DFT results

Compound	Space group	System	Theory	Remark	Result	measured
NiPtGe2	P21/m	-	PBEsol	-	density of states within about 0.2 eV of the Fermi energy 0.233 states/eV per atom	-
W3MoO12	I4mm	+1.2% uniaxial strain along [100]	GW (G0W0 from r2SCAN)	-	computed band gap 1.04 eV	-
MgTiO3	R32	R32 order with 12% unlike pairs	WC	doubtful: it includes the strain energy of another functional's geometry	formation energy -2.96 eV atom⁻¹	MgTiO3 (trigonal, R-3): formation enthalpy -1572.6 kJ/mol (298 K)
N	C2/c	at 6 GPa	r2SCAN+D3(BJ)	-	harmonic mean of the directional hole effective masses 2.944 mₑ	-
NbLi7	Fm-3m	-	HISS	doubtful: a missing or small moment may come from starting with too little spin, or none	density of states within about 0.2 eV of the Fermi energy 0.930 states/eV per atom	-
YNiMn	Pmma	-	MACE-MPA-0 (machine-learned potential)	doubtful: it relaxed to a cell whose proportions differ from the given one's by over 8%	softest optical mode frequency at q = 0 (negative if unstable) 86.89 cm-1	-
Li3PO4	Pnma	+1% biaxial strain in the (010) plane	PET-OMAD-S (machine-learned potential)	-	energy relative to the unstrained structure 0.661 meV/atom; average in-plane normal stress (+ tensile, − compressive) 1.080 GPa	-
HgMg4S5	I-4	-	HSE06	-	computed band gap 3.45 eV	-
CsYMnCl6	P-31c	-	HSE06	-	magnetic moment per atom 0.56 Bohr magnetons per atom	-
Hg2SnGeSb3P	P1	at 4 GPa	PBEsol	-	distance from Sb to its farthest first-shell neighbor 2.941 angstrom; volumetric change -10.17 %	-
CaEuFe4Si4	Cmmm	-1% biaxial strain in the (010) plane	MACE-MPA-0 (machine-learned potential)	-	energy relative to the unstrained structure 1.682 meV/atom; average in-plane normal stress (+ tensile, − compressive) -1.710 GPa	-
TaTiCo6	Pmm2	-2% biaxial strain in the (001) plane	PBEsol	-	volume per atom 11.3 Å³ per atom	-
LuCuO2	P63/mmc	-	BEEF-vdW	-	effective mass of electrons 0.63 mₑ	-
PbSnTe2	P-1	C2/m order	PBEsol	-	volume per atom 32.0 Å³ per atom	-
In3GaS4	Cm	-1% biaxial strain in the (100) plane	TPSSh	-	computed direct gap Eg,dir 1.790 eV	-
La4PdO7	C2/m	-3% uniaxial strain along [100]	MACE-MPA-0+D3(BJ) (machine-learned potential)	-	energy relative to the unstrained structure 6.467 meV/atom; uniaxial normal stress (compression negative) -4.466 GPa	-
Mg4Cd2STe5	P3m1	-	PET-MAD-S 1.6 (machine-learned potential)	-	softest optical mode frequency at q = 0 (negative if unstable) 23.02 cm-1	-
SrCa3Au4	P3m1	-	LDA	doubtful: it includes the strain energy of another functional's geometry	formation energy -0.54 eV atom⁻¹	-
Mg3Y2Lu2Co2	P2/m	-	HSE06	-	computed band gap 0.00 eV	-
Ga4C3	R-3m	-	PBEsol	doubtful: the gap is so narrow that the bands may be inverted	harmonic mean of the directional hole effective masses 0.365 mₑ	-
HfPdAu	I4mm	on the lattice of HfPdCu	PET-OMat-S (machine-learned potential)	-	bulk modulus K 252 GPa	-
Hf2Co3Ni4	C2/m	-	PET-OMat-S (machine-learned potential)	-	formation energy -0.41 eV atom⁻¹	-
Hf3V4N7	C2/m	on the lattice of Hf3Nb4N7	HSE06	-	density of states within about 0.4 eV of the Fermi energy 0.123 states/eV per atom	-
MoIr7	P-6m2	on the lattice of MoCo7	PET-OMat-S (machine-learned potential)	-	C44 356.9 GPa; Voigt-Reuss-Hill Poisson ratio ν_VRH 0.322; longitudinal acoustic velocity (polycrystalline average) 7.914 km s⁻¹; polycrystalline shear wave velocity 4.059 km s⁻¹; Debye temperature from elastic constants 605.8 K	-
Li4Tl2Al2Se3S5	P1	-	ωB97X	-	computed direct gap Eg,dir 7.183 eV	-
BaV4O9	Pmmn	-	r²SCAN	-	density of states within about 0.4 eV of the Fermi energy 0.295 states/eV per atom; DOS spin polarization near EF 99.90 %; largest on-site spin moment 1.185 Bohr magnetons	-
CoPt2Cu	P4/mmm	-	PET-OMat-S (machine-learned potential)	-	arithmetic mean of the Voigt and Reuss shear moduli 78.80 GPa; Young's modulus (Voigt–Reuss–Hill average) 207.2 GPa; C11 329.7 GPa; C12 92.90 GPa; C13 149.7 GPa; C33 238.2 GPa	-
PbRh2S6	P-31m	-	HSE06	-	density of states within about 0.2 eV of the Fermi energy 0.365 states/eV per atom	-
K3TaSeTe3	R3m	+0.5% uniaxial strain along [0001]	PBEsol	-	computed direct gap Eg,dir 1.259 eV	-
Bi5SbS4Te5	P3m1	-	r2SCAN+D3(BJ)	-	volume per atom 30.4 Å³ per atom	-
Hf2MnCo3	P63/mmc	-	r²SCAN	not the ground state	volume per atom 14.0 Å³ per atom	-
C6H8O4	P1	at 4 GPa	r2SCAN+D3(BJ)	-	average nearest-neighbor distance 1.092 angstrom; shortest O–neighbor distance in the first coordination shell 0.974 angstrom; distance from O to its farthest first-shell neighbor 1.435 angstrom	-